Al1 Hf1 Pd5 [P4/mmm]
functional: SCAN
mean density of states in a window of roughly ±0.4 eV centred on E_F: 0.205 states/eV per atom

A15 V3Pt [Pm-3n], Co-on-Pt substitution, 1 out of 8
functional: PBEsol
mean density of states in a window of roughly ±0.4 eV centred on E_F: 1.227 states/eV per atom

Co7 Ir1 Rh6 [P3m1], Ru-on-Co substitution (site 4 of 7), Ru doping level: 14.3%
functional: r2SCAN
mean density of states in a window of roughly ±0.4 eV centred on E_F: 1.061 states/eV per atom
spin polarisation near the Fermi level: -12.77 %
total spin magnetic moment of the cell: 15.56 μB
largest atomic spin magnetic moment: 2.183 μB

Al1 Fe1 Mn1 Nb1 [F-43m], neutral Al on the Nb site, 32 atoms per supercell
functional: PBEsol
mean density of states in a window of roughly ±0.4 eV centred on E_F: 0.931 states/eV per atom
spin polarisation near the Fermi level: -55.40 %
total spin magnetic moment of the cell: 9.822 μB
largest atomic spin magnetic moment: 1.506 μB

Al3 Co1 Ni1 Pt1 Zr3 [P3]
functional: optB88-vdW
remark: doubtful: the average over energy may be far from the value at the Fermi level itself, and can even change the other way
mean density of states in a window of roughly ±0.4 eV centred on E_F: 0.493 states/eV per atom

La5 Te1 Zn2 [I4/mcm], neutral Zn on the Te site, 32 atoms per supercell
functional: HISS
mean density of states in a window of roughly ±0.4 eV centred on E_F: 0.756 states/eV per atom

Ir1 Sn2 Zr6 [P-62m], In-on-Sn substitution, 1 out of 6
functional: r2SCAN+SOC
mean density of states in a window of roughly ±0.4 eV centred on E_F: 0.933 states/eV per atom

Co4 W1 [I4/m]
functional: PBEsol
mean density of states in a window of roughly ±0.4 eV centred on E_F: 1.327 states/eV per atom
spin polarisation near the Fermi level: -17.74 %
largest atomic spin magnetic moment: 0.883 μB

H8 Np1 Y3 [Pm-3m]
functional: r2SCAN+SOC
remark: not the ground state
mean density of states in a window of roughly ±0.4 eV centred on E_F: 0.336 states/eV per atom
largest atomic spin magnetic moment: 3.436 μB
largest magnitude of the atomic orbital moment μ_L: 1.465 μB

Ir1 Sr1 Zn2 [P6_3/mmc], Au-on-Zn substitution, 1 out of 16
functional: r2SCAN+SOC
mean density of states in a window of roughly ±0.4 eV centred on E_F: 0.507 states/eV per atom

SrZn2In [R3m], neutral Zn vacancy (6-fold site), 32-atom cell
functional: PBEsol
mean density of states in a window of roughly ±0.4 eV centred on E_F: 0.519 states/eV per atom

Ba1 Cu1 Ni1 O5 Y1 [P4mm]
functional: HSE06
mean density of states in a window of roughly ±0.4 eV centred on E_F: 0.302 states/eV per atom